Calculated properties

When Heusler Rh$_2$MnSn(331) surface is calculated with DFT-r2SCAN, the E$_{surf}$ is 1.7 J/m2. We ran DFT-r2SCAN on SrCa$_2$(CO$_3$)$_3$(10-10) surface in No. 159 and found that its E$_{surf}$ is 0.8 J/m2. We ran r2SCAN+rVV10 on CuMg$_2$V$_2$O$_8$(101) surface in No. 14 and found that its E$_{surf}$ is 1.1 J/m2. When CaPbTe$_2$(100) surface in No. 123 is calculated with r2SCAN+rVV10, the E$_{surf}$ is 0.6 J/m2. When Ti$_4$N(10-1) surface in No. 12 is calculated with DFT-r2SCAN, the E$_{surf}$ is 2.1 J/m2. When Ba$_4$FeNbO$_8$(101) surface in No. 14 is calculated with r2SCAN+U, the E$_{surf}$ is 0.7 J/m2. We ran r2SCAN+rVV10 on ordered ZnSnAs$_{1.5}$P$_{0.5}$(001) surface in No. 5 and found that its E$_{surf}$ is 0.8 J/m2. When LaNiGe$_3$(011) surface in No. 65 (no spin) is calculated with DFT-r2SCAN, the E$_{surf}$ is 1.1 J/m2. When Li$_4$PdAl$_3$(112) surface in No. 115 is calculated with DFT-r2SCAN, the E$_{surf}$ is 1.0 J/m2. We ran DFT-r2SCAN on Fe$_3$Au(102) surface in No. 123 and found that its E$_{surf}$ is 1.8 J/m2. When CrOs$_3$(10-12) surface in No. 194 is calculated with DFT-r2SCAN, the E$_{surf}$ is 3.3 J/m2. We ran DFT-r2SCAN on the (001) surface of TaMn2Pt9 in P4/mmm and found that its E$_{surf}$ is 2.1 J/m2.